Computed values

We ran optB88-vdW//rev-vdW-DF2 on the reaction Si2H6* → SiH3SiH2* + H* on Si-terminated TaSi2(10-12) precovered with 7.9 Br per nm² (1.53 nm² cell) (remark: the same calculation in rev-vdW-DF2 missed its lab check on clean surfaces' barriers; the surface itself rearranges; it may split as it lands; the layer has a lower arrangement that the search missed; the saddle has no imaginary mode on a rigid slab; the layer rearranges into a higher form than its reference, and a lower one may exist; may include a further rebuilding of the surface; DFT didn't follow the whole path) and found that its activation energy from the adsorbed reactant is 1.16 eV.
We ran PBEsol ΔSCF on r2SCAN+rVV10 geometries on a C atom (in CH3; bonded to 3 H, and to Pt of the surface) of the adsorbed product of the step AlMe2(OiPr) → AlMe(OiPr)* + Me* on adsorbate-free Pt (111) facet (areal coverage of 0.94 per square nanometer) (remark: not checked against measurements; the program warned about the relaxation's electronic state; the product may have lower forms) and found that its C 1s core-level shift vs. C bonded to 3 H and Al in gaseous AlMe2(OiPr) (adsorbate-free surface work function added) is -0.90 eV.
We ran r2SCAN ΔSCF on HSE06 geometries on a Si atom (bonded to 4 O at 1.62 to 1.64 Å; 2.8 Å from the defect's centre; 3.7 Å into the amorphous SiO2 from the other interface) at an O vacancy (charge +2; 5.1 Å into the amorphous SiO2 from the interface) in a stack of SiO2/Si3N4 interface (remark: atoms' shifts narrowly missed their lab check; one small model of the interface; the frozen core made Si's shifts 12% too large in test molecules) and found that its change in the same atom's Si 2p binding energy on introducing the defect is 1.16 eV.
When a Si atom (bonded to 1 O at 1.63 Å, 1 S at 1.99 Å and 2 Ge at 2.45 to 2.46 Å; bonded to the added S; 0.1 Å into the Si0.75Ge0.25 from the Si0.75Ge0.25/SiO2 interface at the channel's lower face) at a Si dangling bond (backed by two Ge and one O) with added S (charge 0; spin moment 1 μB; 0.8 Å into the amorphous SiO2 from the Si0.75Ge0.25/SiO2 interface at the channel's lower face) in a stack of HfO2/SiO2 on strained Si0.75Ge0.25(001) with the in-plane lattice constant of Si is calculated with r2SCAN ΔSCF on HSE06 geometries (remark: atoms' shifts narrowly missed their lab check; one small model of the interface; the alloy is an ordered stand-in; the mean of any spin-split line; includes a move of the unpaired electrons, which photoemission may not show; the frozen core made Si's shifts 12% too large in test molecules), the ΔBE(Si 2p) vs. the interior average of defect-free Si0.75Ge0.25 is 0.53 eV.
When a regular Si-Si bond with 2 added F atoms near the Si4O5N2/Si(001) interface (d_int = 0.1 Å (in a-Si4O5N2, from interface #2)) is calculated with HISS (remark: one site in one model; a lower state of another sort isn't counted; not checked against measurements), the passivation energy E_pass vs. molecular F2 (EF = Ev + Eg/2 of Si, exothermic if negative) is -7.26 eV and the passivation reaction energy (negative if exothermic) from 2 HF, releasing H2 (Fermi level at mid-gap of Si) is -1.17 eV.
We ran DFT (r2SCAN) on a free-standing 0.66 nm thick (112) film of NbP (space group I41md) (6 atomic layers, unlike faces with the top one Nb-terminated, with 3.4 F atoms/nm² adsorbed in an ordered layer on the top face, 300 K, current along [11-1]) (remark: not checked against measurements; magnetic here, unlike the bulk, perhaps spuriously; functionals differ widely on its moments; another spin state competes) and found that its Sharvin conductance per unit width is 1.60 G₀/nm, its conductance per unit cross-section in the ballistic limit is 0.188 ×10¹⁵ S/m², its conductance per unit cross section relative to bulk in the ballistic limit is 5.32, its σ/σ_bulk in the constant relaxation time approximation with τ = τ_bulk is 2.37, its majority-spin fraction of the ballistic conductance is 60 % and its ballistic conductance normalized to the clean-film value in the same crystallographic direction is 1.24.
When a Ga atom (bonded to 4 O; 2.90 Å from the defect) at interstitial H (charge -1; as H on metal; nearest metals Ga at 1.6 Å, Ga at 2.9 Å, In at 2.9 Å, In at 3.0 Å and Ga at 3.2 Å) in In-Ga-O in the amorphous phase (In:Ga at. ratio 3:1) is calculated with LAK on r2SCAN geometries (remark: such values missed their lab check; a learned potential made the glass; usually not the lowest form at this charge), the C_Q(⁷¹Ga) is 15.6 MHz.
We ran r2SCAN ΔSCF on r2SCAN+rVV10 geometries on a C atom (in C5H8N2; bonded to H, C and N; one of 2 alike) of reacted 1,3-dimethylimidazol-2-ylidene (turned into C5H8N2O (with O from the slab, with no bond to the surface)) on clean Cu2O(111) surface (areal coverage of 0.81 per square nanometer) (remark: not checked against measurements; another termination may be more stable; the surface is metastable, as it has a lower form; includes a rearrangement of the slab; other products may be lower) and found that its initial-state part of the C 1s shift (relative to C bonded to H, C and N in gaseous IMe) is 1.77 eV.
When the reaction ZrCp2Cl* → ZrCp2* + Cl* on Al-terminated D023-ZrAl3(110) is calculated with optB88-vdW//rev-vdW-DF2 (remark: this method puts whole depositions too far uphill), the ΔE of reaction with adsorbates at infinite separation is 0.22 eV.
When Al on Hf's site next to Ta on Hf's site in HfO2 (space group Pca21) (charge -1, spin 1/2, about C1 symmetry, nucleus: Ta with 7 O at 1.97 to 2.33 Å, part of the defect and with the most spin) is calculated with r2SCAN on HSE06 geometries (remark: transition-metal guests' couplings missed their lab check; the electron may be partly the host's own; the orbital term is left out, and may be large; the isotropic part lacks core polarization; in a test radical the isotropic part was over 25% off the all-electron value), the anisotropic hf constant b(¹⁸¹Ta) (defined by A∥ = a + 2b) is -65.2 MHz.
When the band of the Si-N stretch of NH2 bonded to Si (2 modes per cell) at the reacting site after the step N-H* + SiPh(OMe)3 → N-SiPh(OMe)2* + MeOH on β-Si3N4(0001) with 6.0 NH2 and 6.0 NH per nm² (1.5 nm² cell) is calculated with r2SCAN+rVV10 (remark: such values missed their lab check in r2SCAN+rVV10; the product may have lower forms), the minimum harmonic wavenumber among the band's modes is 837 1/cm, the harmonic vibrational frequency of the band's highest mode is 849 1/cm, the harmonic frequency ω seen with the IR field perpendicular to the surface plane is 848 1/cm and the ω_harm (E ∥ surface) is 841 1/cm.
When H_i–B_Si in tetragonal HfSiO4 (space group I4_1/amd) (charge +1, spin 1/2, about C1 symmetry, nucleus: O with 1 B at 1.41 Å and 2 Hf at 2.17 to 2.28 Å, 2.44 Å from the atom with the most spin) is calculated with r2SCAN on HSE06 geometries (remark: in a test radical the isotropic part was over 25% off the all-electron value), the a_iso(¹⁷O) is -13.3 MHz and the uniaxial hyperfine constant b of the oxygen-17 nucleus (A∥ = a + 2b) is -17.7 MHz.
We ran DFT (PBEsol) on Sn_Si at the CoSi2(111)/β-Si3N4(0001) coincidence interface (Si-terminated CoSi2) (interfacial solute density of one atom per 0.49 nm², 4:1 surface cells in coincidence at 0°, Si3N4 side strained by -1.2% and -1.2%) (remark: the same calculation in r2SCAN missed its lab check; an idealized interface, with no sites tried inside the Si3N4; depends on the coverage, as the cell is narrow; the fracture surfaces are metastable; includes a transfer of charge that parted faces wouldn't have) and found that its Rice-Wang strengthening energy per solute atom (positive = strengthening, negative = embrittling), solute remaining on the Si3N4 surface is -0.64 eV.
We ran HSE06 on r2SCAN geometries on an H atom (neighbours Zn at 1.63 Å (which has 3 O), Zn at 1.73 Å (3 O); nearest O at 2.74 and 2.84 Å) at an O vacancy holding one H (charge +1; as H on metal; the missing O was bonded to 1 Ga and 3 Zn; nearest metals Zn at 1.9 Å, Zn at 1.9 Å, Ga at 2.4 Å, Zn at 3.0 Å and Ga at 3.4 Å) in a-InGaZnO (In:Ga:Zn = 1:3:2) (remark: such values missed their lab check, which had only other elements; a learned potential made the glass; the sign means little, as η is near 1) and found that its C_Q(²H) is 0.044 MHz and its electric field gradient asymmetry parameter is 0.98.
We ran LDA on r2SCAN+rVV10 geometries on a free-standing 6-cation-layer film of hexagonal P-3m1 La2O3 with (01-11) faces (Miller indices referred to a 3.9 × 3.9 × 6.1 Å cell, under +2% biaxial strain, clean surfaces) (remark: not checked against measurements) and found that its surface energy (mean of both faces, relative to the equally strained crystal) is 0.89 J m⁻², its energy relative to the bulk hexagonal (P-3m1) phase without strain is 290.4 meV per cation, its energy of the equally strained crystal that it was cut from relative to the bulk hexagonal (P-3m1) phase without strain is 26.7 meV per cation and its size of the vacuum-level shift from one face to the other is 0.00 eV.
We ran HSE06 on r2SCAN geometries on a Zn atom (neighbours O at 1.92, 1.95, 1.98 and 2.09 Å; nearest metal Ga at 3.07 Å; 2.68 Å from the defect) at an O vacancy with one H 3.4 Å away (charge 0; as H on metal; the missing O was bonded to 1 In, 2 Ga and 1 Zn; the metals nearest to the vacant site are In at 1.8 Å, Zn at 2.0 Å, Ga at 2.5 Å, Ga at 3.2 Å and Ga at 3.3 Å) in a-InGaZnO (In:Ga:Zn = 1:2:1) (remark: a learned potential made the glass; this form is never the stable one in HSE06) and found that its s-projected atomic spin population (PAW sphere) is 0.003 electrons, its on-site p spin magnetisation within the PAW radius is 0.004 electrons and its d-orbital spin population in the atom's PAW sphere is 0.002 electrons.
When a Cl atom (in ClF, which has no bond to the surface; bonded to F; accepting 2 H bonds from N) of reacted ClF3 (split into ClF2 (with no bond to the surface) and F (on H)) on (3NH2 + NH3)/AlN(0001) with one adsorbate on each top-layer Al (areal coverage of 1.00 per square nanometer) is calculated with r2SCAN on r2SCAN+rVV10 geometries (remark: the slab has an unscreened polarization field; other products may be lower), the ground-state Bader charge of Cl is 0.30 e.
We ran DFT (r2SCAN) on P on O's site in β-Ga2O3 (space group C2/m) (on the O site with 4 Ga neighbours at a mean 2.01 Å, and after taking an electron on the O site with 3 Ga neighbours at a mean 1.87 Å, net spin 0 μB at charge +7 and 1 μB at charge +6) (remark: it has rearranged away from the named sites; the same atoms are lower as another defect; one charge is never the lowest (negative U); an unsure charge correction; one vibration describes it poorly; from an extrapolated curve; such values missed their lab check) and found that its Huang–Rhys S of the final charge state +6 after a vertical transition at the geometry of charge state +7 is 84.
We ran DFT (r2SCAN) on the point defect La_In in wurtzite InN (charge-neutral) and found that its on-site IFC of La (softest axis) is 11.9 eV/Å², its on-site force constant of La along the intermediate principal axis is 13.8 eV/Å² and its on-site IFC of La (stiffest axis) is 13.8 eV/Å².
When a surface O atom (bonded to H and Al, and to Zr of the adsorbate; 0.1 Å below the adsorbate-free surface's top heavy atom) beside the adsorbed product of the step O-H* + ZrCp(NMe2)3 → O-Zr(C5H5)(NMe2)2* + HNMe2 on hydroxylated α-Al2O3(0001) substrate with 5.1 × 10¹⁴ terminal and 5.1 × 10¹⁴ bridging OH groups per cm² (areal coverage of 0.73 per square nanometer) is calculated with r2SCAN+rVV10 (remark: the product may have lower forms), the oxygen–hydrogen bond length is 0.97 angstrom, the oxygen–aluminum bond length is 1.83 angstrom and the interatomic distance of the O-Zr bond (substrate to adsorbate) is 2.15 angstrom.
When the aqueous cleavage of the Si-N bond of SiF2-NH in the ring SiF2NH(SiH2NH) (a cluster model of silicon nitride) by HF2⁻ (3 further explicit waters, etchant at 1 mol/L, associative path) is calculated with PBE0-D3(BJ)/SMD//B3LYP-D4 (remark: this method missed its lab check; in ωB97M-V/SMD it lies below a neighboring minimum, so is no barrier from that side), the ΔG of TS1 for Si-F bond formation at 25 °C with respect to the separate reactants is 31.6 kJ mol⁻¹.
We ran rev-vdW-DF2 on Ta on one Ti site 0.2 Å below the TiN(100) surface and found that its vertical position of Ta above the clean surface's outermost atoms is -0.15 angstrom, its shift of Ta from its lattice site is 0.02 angstrom, its d_min(Ta–N) is 2.00 angstrom, its d_min(Ta–Ti) is 2.96 angstrom, its net Bader charge of Ta is 2.02 e and its maximum host-atom displacement Δr_max is 0.04 angstrom.
When HfH(NH2)Cp adsorbed on Hf/N-terminated HfN(100) is calculated with rev-vdW-DF2, the d(Hf–H) in the adsorbate is 1.95 angstrom and the d(Hf–N) in the adsorbate is 2.20 angstrom.
We ran transition-state theory with Eckart tunneling on ωB97M-V//ωB97X-D3(BJ) on the gas-phase ligand exchange Cu(iPr-amd) + SiH(CH3)3 → CuH + Si(CH3)3(N(C(CH3)(NCH(CH3)2))(CH(CH3)2)) (iPr-amd: N,N'-diisopropylacetamidinate) (remark: not checked against measurements) and found that its decadic logarithm of the reaction rate constant in cm³ per molecule per second at 100 °C in the high-pressure limit is -18.0, its decadic logarithm of the reaction rate constant in cm³ per molecule per second at 200 °C in the high-pressure limit is -17.6, its decadic logarithm of the reaction rate constant in cm³ per molecule per second at 300 °C in the high-pressure limit is -17.3 and its decadic logarithm of the reaction rate constant in cm³ per molecule per second at 400 °C in the high-pressure limit is -17.1.